- CaPt$_2$AlSi (calcium platinum aluminum silicide) [P4/nmm, tetragonal], (100) surface, 12.4 Å film: GGA-PBEsol vacuum work function 4.01 eV
- Al$_2$GaCuRh$_2$Hf$_3$(010) [Amm2, orthorhombic], 18.5 Å film: r²SCAN+SOC vacuum work function 4.14 eV
- Y$_3$Co intermetallic [Pnma, orthorhombic], (001) surface, 9.3 Å film: GGA-PBEsol vacuum work function 3.39 eV
- HPbOI, P substituting for O in a sheet, 25% P: r²SCAN (remark: doubtful) vacuum work function 4.79 eV
- MoRuGe [P-6m2], (11-20) surface, 6.3 Å film: GGA-PBEsol vacuum work function 4.75 eV
- Mg2Sc3Ni2 [Cmmm], (110) surface, 10.8 Å film: GGA-PBEsol vacuum work function 3.66 eV
- Hf$_2$ZrMo$_3$N$_6$ (hafnium zirconium molybdenum nitride) [P-62m, hexagonal], (10-10) surface, 13.2 Å film: vdW-DF-C09 vacuum work function 3.86 eV
- Zr$_2$Sn intermetallic [P6$_3$/mmc, hexagonal], (10-10) surface, 8.7 Å film: r²SCAN+D3(BJ)-ATM vacuum work function 3.96 eV
- Ba3Au2Ge4, (001) film, about 9 Å thick (on the ordered crystal's own axes), with Ca for the outermost Ba: HSE03 vacuum work function 3.87 eV
- Ti2CrZn [P4/mmm], (110) surface, 4.3 Å film: GGA-PBEsol vacuum work function 4.25 eV
- Hf$_2$Au$_3$ intermetallic, (110) thin film, about 7 Å thick: rev-vdW-DF2 vacuum work function 4.59 eV
- BaZn$_2$ intermetallic [Imma, orthorhombic], (110) surface, 10.5 Å film: HSE vacuum work function 2.70 eV
- FeNi$_6$ intermetallic [R-3, rhombohedral], (10-11) surface, 12.3 Å film: HSE (remark: doubtful) vacuum work function 3.95 eV
- MgIn$_8$ intermetallic [I4/mmm, tetragonal], (001) surface, 4.9 Å film: HSE (remark: doubtful) vacuum work function 4.20 eV
- Ba$_2$N (barium nitride) [R-3m, rhombohedral], (10-11) surface, 13.4 Å film: SOGGA vacuum work function 2.03 eV
- Zr3PtPd2Al3 [P-62m], (10-10) surface, 6.0 Å film: r²SCAN+SOC vacuum work function 3.47 eV